Crystal & Symmetry & Case & Functional & Remark & Result \\
\hline
tetragonal AlTi & P4/mmm & H$_{\mathrm{i}}$ defect, energetically preferred site, H with 2 Al and 4 Ti neighbors, referenced to H$_2$ gas & RPBE on rescaled r2SCAN geometries & not checked against measurements; run without spin, though r2SCAN would give the crystal moments & solution energy E$_{sol}$ excluding zero-point energy 0.09 eV; ZPE-corrected solution energy (ZPE from r2SCAN) 0.12 eV \\
interstitial Sb in p-OSG (SiCOH), CH3/Si = 2/3 & - & charge -1, Fermi level at the gap centre, ⟨lowest-energy site⟩ averaged over the simulation cells & HSE06 on r2SCAN geometries & not checked against measurements; the glass is a bond-switching model & incorporation energy relative to an isolated Sb atom 1.62 eV \\
glassy Si$_4$O$_5$N$_2$ & - & one N2 molecule, lowest-energy site in one cell, centered 3.17 Å from the nearest atom of the pristine glass, shortest contact N–O 3.05 Å & PBE0-D3(BJ) on r2SCAN+rVV10 geometries & not checked against measurements; a learned potential made the glass & solution energy (relative to the free gas, negative if bound) -0.29 eV \\
cubic AlOs & Pm-3m & Cl$_{\mathrm{i}}$ defect, energetically preferred site, Cl with 2 Al and 4 Os neighbors, referenced to Cl$_2$ gas & PBEsol on rescaled r2SCAN geometries & not checked against measurements & solution energy E$_{sol}$ excluding zero-point energy 5.65 eV; ZPE-corrected solution energy (ZPE from r2SCAN) 5.70 eV \\
an extra Cu atom in borosilicate glass with four B to 15 Si & - & charge +2, Fermi level at mid-gap, mean over cells' lowest sites & r2SCAN+rVV10 on r2SCAN geometries & not checked against measurements; the glass is a bond-switching model & formation energy in the Cu-rich limit (bulk Cu reference) 5.11 eV; incorporation energy relative to an isolated Cu atom 0.98 eV \\
Ni_i in amorphous Ni$_{50}$Zr$_{50}$ & - & seeded in the largest open-volume sites and relaxed, site-averaged & PBEsol on r2SCAN geometries & not checked against measurements; a learned potential made the glass & formation energy in the Ni-rich limit (bulk Ni reference) -0.45 eV \\
an extra Ta atom in amorphous Ti47N33O20 & - & relaxed from the largest voids, mean over sites & PBEsol on r2SCAN geometries & not checked against measurements; a learned potential made the glass & formation energy in the Ta-rich limit (bulk Ta reference) 0.23 eV \\
cubic ZrN & Fm-3m & F trapped at a vacancy of Zr, F coordinated by 3 Zr and 4 N, vacancy formation energy included, F from HF releasing H$_2$, removed Zr referenced to elemental Zr & PBEsol on rescaled r2SCAN geometries & not checked against measurements & solution energy E$_{sol}$ excluding zero-point energy 4.89 eV; ZPE-corrected solution energy (ZPE from r2SCAN) 4.85 eV \\